Crystal & Space group & System & Functional & Remark & Result \\
\hline
Ba$_3$S$_2$Te & P-3m1, #164 & - & PBEsol & - & elastic stiffness coefficient c$_{13}$ 30.63 GPa; elastic stiffness coefficient c$_{33}$ 61.44 GPa; elastic stiffness coefficient c$_{44}$ 32.02 GPa; polycrystalline Poisson's ratio ν (Hill average) 0.265; polycrystalline longitudinal sound velocity 3.864 km s⁻¹; polycrystalline shear wave velocity 2.186 km s⁻¹ \\
Mo-Pd compound MoPd$_3$ & R-3m, #166 & - & r²SCAN & - & lowest Γ-point phonon frequency excluding acoustic modes (imaginary reported as negative) 69.48 1/cm \\
beryllium osmium germanide BeOsGe & I4mm, #107 & - & RPA@r²SCAN & - & formation energy per atom -0.2 eV/atom \\
cesium titanium fluoride Cs$_2$TiF$_6$ & P-3m1, #164 & keeping the Cs$_2$HfF$_6$ lattice & r²SCAN & doubtful: two programs disagree under PBEsol & avg. NN distance r$_{NN}$ 2.182 angstrom \\
SrCdO2 & R-3m & - & HSE06 & - & calculated direct gap E$_g$,dir 3.628 eV \\
Mg$_2$Zn$_3$CdS$_2$Se$_4$ & P1, #1 & (100) plane strained biaxially by -4.5% & r²SCAN & - & elastic strain energy 35.27 meV per atom; average of the two in-plane principal stresses (tension taken as positive) -5.529 GPa \\
TiMo$_3$S$_2$Se$_6$ & P3m1, #156 & - & vdW-DF-cx+SOC & - & density of states within about 0.4 eV of the Fermi energy 0.161 states/eV per atom \\
La-Au-In compound LaAu$_2$In$_2$ & I4/mmm, #139 & - & r²SCAN & - & a 4.408 angstrom; length of lattice vector c 12.36 angstrom; D$_{calc}$ 10.54 g/cm3; avg. NN distance r$_{NN}$ 2.881 angstrom \\
magnesium gallium selenide MgGa$_2$Se$_4$ & R-3m, #166 & - & vdW-DF3-opt2 & - & lowest Γ-point phonon frequency excluding acoustic modes (imaginary reported as negative) 35.04 1/cm \\
AlB$_2$N$_3$ & P6$_3$mc, #186 & (0001) plane strained biaxially by -0.5% & r²SCAN & - & average volume per atom 7 Å3/atom \\
In$_4$AlPAs$_4$ & Imm2, #44 & +3% uniaxial deformation along [100] & r²SCAN & - & average volume per atom 27 Å3/atom \\
In2B2PSbAs2 & Pm & - & mBEEF & - & calculated E$_g$ 0.0 eV \\
Pd2B & Pnnm & - & optB88-vdW & - & density of states within about 0.2 eV of the Fermi energy 0.275 states/eV per atom \\
Zr$_3$SiSe & Cmcm, #63 & (001) plane strained biaxially by +0.8% & PBEsol & - & average volume per atom 20 Å3/atom \\
D019 WIr$_3$ & - & - & r²SCAN+rVV10 & doubtful: it includes the strain energy of another functional's geometry & formation energy per atom -0.4 eV/atom \\
Pt-Sn-Pb compound Pt$_6$SnPb$_5$ & R32, #155 & (0001) plane strained biaxially by -0.75% & r²SCAN & - & calculated E$_g$ 0.0 eV \\